Calculated properties

| Compound | Symmetry | Case | Functional | Remark | ²⁷Al nuclear quadrupole coupling constant (NQCC) [MHz] |
|---|---|---|---|---|---|
| alpha-Al2O3 | R-3c | N on O's site next to N on O's site, charge +1, spin 1/2, about C1 symmetry, nucleus: Al with 5 O at 1.84 to 1.99 Å and 1 N at 1.93 Å, 1.93 Å from the atom with the most spin | DD-PBE0 on HSE06 geometries | the sign means little, as η is near 1 | -4.76 |